compound, system, functional, remark, energy of mixing from CuO and CuS as such sheets [meV/atom]
Cu4SO3, two-dimensional (2D) nanosheet, PBEsol, doubtful: the cell and its end members may not have kept one structure, 67.38